Simulation summary

silicon, C-vacancy complex, charge -1, spin 1/2, about Cs symmetry, nucleus: Si with 4 Si at 2.36 Å, 5.91 Å from the atom with the most spin, mean of 2 alike by hybrid DFT (HSE06) -> net spin within the atom's Voronoi cell 0.016 electrons, s-orbital spin population in the atom's PAW sphere 0.001 electrons, PAW-sphere p spin population of the atom 0.006 electrons